r²SCAN predicts that Ba3O6RhSr (R-3c) has an electric field gradient Vzz at Ba of -16.3 ×10²¹ V/m², a η of the EFG at Ba of 0.50, an abs(CQ) for Ba of 93.0 MHz, a highest NQR transition frequency for Ba of 48.5 MHz, an electric field gradient Vzz at Sr of -18.3 ×10²¹ V/m² and a η of the EFG at Sr of 0.03. r²SCAN predicts that AuCsNa2O2 (Pnnm) has a V/N of 19.9 Å3/atom. r2SCAN+rVV10 predicts that C4H12ORe (C2/c) has an elastic tensor component C11 of 21.2 GPa, an elastic tensor component C12 of 6.9 GPa, an elastic tensor component C13 of 5.6 GPa, an elastic tensor component C22 of 20.7 GPa, an elastic tensor component C23 of 7.8 GPa and an elastic tensor component C33 of 21.3 GPa. r²SCAN predicts that rhombohedral F3Sc (R-3c) has a calculated smallest direct gap of 7.08 eV. r²SCAN gives CaMg(AsO4)F (C2/c) an electron effective mass m* of 0.50 m_0. r²SCAN gives Zr5AlSn3 (P63/mcm) an average QTAIM charge of Zr of 1.06 e, an average QTAIM charge of Al of -0.82 e and an average QTAIM charge of Sn of -1.50 e. r²SCAN predicts that 193Ir Mössbauer spectroscopy of C2CaIrRu (I-4m2) has an Ir isomer shift relative to Ir metal of -0.10 mm/s. r2SCAN+rVV10 predicts that C12H12CuN8 (P-1) has a m* of holes at 20° from the a-axis of 6.1 m_0, a m*h (10° off [101]) of 14 m_0 and a hole effective mass mh* at 12° from the b* axis of 42 m_0. r2SCAN+U gives BaF5Fe (P21/c) a G-modulus of 22.7 GPa, a modulus of elasticity in tension of 59.9 GPa, a Poisson's ratio ν of 0.32, a density of 4.46 g/cm^3, a K of 54.1 GPa and an elastic anisotropy index Aᵁ of 1.6. In experiments on BaF5Fe (phase not stated), the density is 4.52 g/cm³ (tetragonal, calculated from X-ray cell, X-ray density). r2SCAN+rVV10 gives Sn3Te2S (Immm) a density of states at the Fermi level of 0.015 per eV per atom. r2SCAN+U+rVV10 gives AsI6MnTl (P312) a mean Bader basin volume V_Bader of Tl of 32.6 Å3, a mean Bader basin volume V_Bader of Mn of 13.6 Å3, a mean Bader basin volume V_Bader of As of 18.5 Å3 and a mean Bader basin volume V_Bader of I of 47.3 Å3. r²SCAN predicts that H6Li2Pt (Fm-3m) has an average QTAIM charge of Li of 0.91 e, an average QTAIM charge of Pt of -0.17 e and an average QTAIM charge of H of -0.28 e. r²SCAN gives AlCuIrTi (F-43m) an elastic tensor component C11 of 234 GPa, an elastic tensor component C12 of 177 GPa and an elastic tensor component C44 of 108 GPa. r²SCAN gives RuV11 (Immm) a formation enthalpy of -0.13 eV per atom. r²SCAN predicts that TlIF4 (C2/c) has a Tl 6s orbital occupancy per atom of 1.9, an occupied Tl 6s band centre relative to the VBM of -2.32 eV, a Tl 6p orbital occupancy per atom of 0.3, an occupied Tl 6p band centre relative to the VBM of -3.75 eV, an I 5p orbital occupancy per atom of 3.0 and an occupied I 5p band centre relative to the VBM of -3.15 eV. HSE gives BiCrO3 (R-3c) a calculated smallest direct gap of 2.65 eV and a calculated band gap in the presence of spin-orbit coupling of 2.32 eV. Experiment gives BiCrO3 (C2/c) a band gap of 2.7 eV (approximate value).